Simulation summary

## the reaction Co(tmeda)Cl2* → Co(tmeda)Cl* + Cl* on Co(0001), tmeda: tetramethylethylenediamine
harmonic transition-state theory on RPBE//rev-vdW-DF2 results
remark: the path may not begin at the reactant's pose; it probably has a faster way to split; no saddle was found on the path; further bonds break past the saddle
log10 of the reaction probability per collision from the gas (300 °C): -1.4